Simulation summary

Formula, Symmetry, Case, Functional, Result
TiSn3S6Se2, C2, -0.8% biaxial strain in the (100) plane, PET-OMat-S (machine-learned potential), E_strain 0.593 meV atom⁻¹; mean in-plane stress (negative in compression) -0.492 GPa
PbMn2Cl6, No. 162, +2% uniaxial strain along [0001], PET-OMat-S (machine-learned potential), "E_strain 0.812 meV atom⁻¹; uniaxial stress (+ tensile, − compressive) 0.481 GPa"